Computed values

## Ti<sub>0.7</sub>Si<sub>0.3</sub>O<sub>1.22</sub>N<sub>0.52</sub>/GaN
r2SCAN with hybrid band edges results
remark: a learned potential made the glass; this method missed its lab check
valence band offset ΔE<sub>v</sub> (positive if lower in Ti<sub>0.7</sub>Si<sub>0.3</sub>O<sub>1.22</sub>N<sub>0.52</sub>): 0.149 eV

## RhO2 on Ge(001)
r2SCAN with HSE06 band edges results
remark: this method failed its lab check
barrier height Φ<sub>Bp</sub>: -0.04 eV

## amorphous Sc0.9Si0.1O1.55 on GaN
r2SCAN with hybrid band edges results
remark: a learned potential made the glass; this method missed its lab check
valence band offset ΔE<sub>v</sub> (positive if lower in Sc<sub>0.9</sub>Si<sub>0.1</sub>O<sub>1.55</sub>): 0.795 eV

## WN(0001) [P-6m2] on BaMg<sub>2</sub>Bi<sub>2</sub>(0001) [P-3m1]
r2SCAN+rVV10 with HSE06 band edges results
remark: this method failed a lab check: a barrier's change between two metals on one substrate
barrier height Φ<sub>Bp</sub>: 0.35 eV

## ScO<sub>1.29</sub>N<sub>0.14</sub>/GaN
r2SCAN with hybrid band edges results
remark: a learned potential made the glass; this method missed its lab check
valence band offset ΔE<sub>v</sub> (positive if lower in ScO1.29N0.14): 0.197 eV

## Ni<sub>3</sub>B(011) [Pnma] on GeTe(11-20) [R3m]
r2SCAN+rVV10 with HSE06 band edges results
remark: this method failed a lab check: a barrier's change between two metals on one substrate
barrier height Φ<sub>Bp</sub>: -0.11 eV

## I4/mmm ZrH2(101) on R3m GeTe(11-20)
r2SCAN+rVV10 with HSE06 band edges results
remark: this method failed a lab check: a barrier's change between two metals on one substrate
barrier height Φ<sub>Bp</sub>: -0.07 eV

## ThGe(100) [Fm-3m] on LaAsTe(101) [Pnma]
r2SCAN+rVV10 with HSE06 band edges results
remark: this method failed a lab check: a barrier's change between two metals on one substrate
barrier height Φ<sub>Bp</sub>: 0.28 eV